First-principles data

Formula; Case; Functional; Remark; Average bond length around Na [Å]; off-site displacement of the sodium atom [Å]; Average first-shell distance around the replaced atom in the undoped lattice [Å]
ZnSe (F-43m) at a substitutional Na doping level of 6.9×10²⁰ cm⁻³ (Zn-site dopant fraction x = 3.12%); ordered doping, neutral -43m-symmetry centers, lattice parameters constrained to those of the undoped r2SCAN crystal; DFT (r2SCAN); not checked against measurements; 2.669; 0.00; 2.454